Calculated properties

Calculations on the point defect Lu_Mg in rocksaline MgMoN2 (sublattice concentration 1/8) with r2SCAN yield a lattice parameter along the a axis of 2.944 Å, a c of 10.55 Å, a mean dopant-site bond length (CN = 6) of 2.223 Å and a change in cell volume per atom of 2.592 %. With r2SCAN, we obtain for the neutral point defect V_Pd (site 4 of 4) in Pd9CuIn2 (space group P4/mmm, no. 123) (pure-element reservoirs, 24-atom supercell) a defect formation energy of 1.07 eV. With HSE06, we obtain for the Fe2AlSi(110) surface (space group P4/mmm, no. 123) (3.9 Å slab) a N(E) within ~0.2 eV of EF of 0.354 states/eV per atom and a largest local magnetic moment (spin contribution) of 2.941 Bohr magnetons. With SevenNet-l3i5 (machine-learned potential), we obtain for In3Te (space group P4/mmm) a formation enthalpy of -0.10 eV/atom. Calculations on the Nb2Ni2GeSi(110) surface (space group Pmc2_1, no. 26) (9.8 Å slab) with PBEsol yield a calculated band gap of 0.00 eV. Calculations on the La2Au6Al(11-20) surface (space group P-3m1, no. 164) (9.4 Å slab) with HSE06 (remark: doubtful: it includes the strain energy of another functional's geometry) yield a γ_surf of 0.86 J/m2. With r²SCAN+rVV10, we obtain for Si substituting for As in SrPd2SnAs (space group Cmme) (1 in 6) a substitution energy E_sub of 0.32 eV. Calculations on a (100)-oriented film of Tc2P3 (≈10-Å-thick layer) with LDA yield a N(E) within ~0.2 eV of EF of 0.513 states/eV per atom.